Calculated properties

Task: estimate the DFT-r2SCAN result for the (111) surface of AcH2 in Fm-3m (6.7 Å film) (remark: doubtful).
Answer: average DOS within approximately ±0.2 eV of the Fermi level 0.546 states/eV per atom

Task: estimate the PET-MAD-S 1.6+D3(BJ) (machine-learned potential) result for Nb4SiTe4 in Pbam, orthorhombic.
Answer: V/N 25.8 Å³/atom

Q: What does DFT (LDA) give for a neutral vacant Fe site (Va(Fe)) (next to 12 Fe) in MnFe3 in P-6m2, hexagonal (36-atom supercell)?
A: The average outward movement of the atoms coordinating the defect site is -0.008 Å and the greatest distance moved by any host atom is 0.028 Å.

Q: What does DFT-PBEsol give for a F atom occupying an O lattice site (F(O)) in iridium oxide in P42/mnm, tetragonal (1-in-16 replacement)?
A: The cell length a is 4.490 Å, the lattice parameter c is 3.163 Å, the avg. dopant–NN distance (3 neighbors) is 2.070 Å and the volume change per atom is 1.102 %.

Q: What does DFT-PBE give for Ag2Cd (001) in Immm, orthorhombic (9.0 Å thick)?
A: The average DOS within approximately ±0.2 eV of the Fermi level is 0.277 states/eV per atom.

Q: What does HSE03 give for a neutral P-on-Mn antisite (P(Mn)) in a sheet of manganese phosphorus trisulfide (30-atom supercell) (remark: not the ground state; doubtful: the step to a band edge, which was taken from another method's bands, may not hold here)?
A: The calculated maximum gap around the Fermi energy is 1.436 eV and the calculated HOMO-LUMO gap is 0.000 eV.

Q: What does DFT-PBEsol give for Li2MgZrO4 (100) in I-4m2, tetragonal (4.2 Å thick)?
A: The surface formation energy is 0.86 J/m².

Q: What does PBE0 give for SiGe3C4 in P-43m?
A: The calculated electronic band gap is 3.40 eV.

Q: What does DFT-PBEsol give for TiHfCN in R3m, rhombohedral?
A: The cell length a is 3.126 Å, the lattice parameter c is 15.24 Å, the volumetric mass density is 9.745 g/cc, the average nearest-neighbor distance is 2.186 Å and the minimum distance between any two atoms is 2.159 Å.

Task: estimate the DFT-PBE result for a neutral vacant F site (Va(F)) in Cs2CdHgF6 in Fm-3m, cubic (supercell size: 30 atoms, reference: pure elements).
Answer: energy of formation 3.59 eV

Q: What does DFT-PBEsol give for monoclinic hafnia (010) in P21/c, monoclinic (5.2 Å thick)?
A: The surface formation energy is 2.69 J/m².

Q: What does DFT-PBEsol give for a neutral vacant Zr site (Va(Zr)) in ordered Hf0.5Zr0.5O2 in Cmmm, orthorhombic (supercell size: 24 atoms, reference: pure elements) (remark: doubtful: it includes the strain energy of another functional's geometry)?
A: The energy of formation is 16.79 eV.